DFT results

formula	symmetry	system	method	remark	result
Si	P63/mmc	interstitial Cu at the I3 (T2) stacking fault on (0001), charge +1, relative to its lowest site in the bulk	PBEsol on rescaled r2SCAN geometries (VASP)	not checked against measurements	site energy (2.8 Å from the fault's middle, beside 4 Si) -0.091 eV
the gas-phase ion-pair formation e⁻ + Si(SiH3)F2 → SiF2⁻ + SiH3⁺ + e⁻	-	-	B2GP-PLYP-D3(BJ)//ωB97X-D3(BJ)	not checked against measurements	thermochemical threshold energy at 0 K 8.98 eV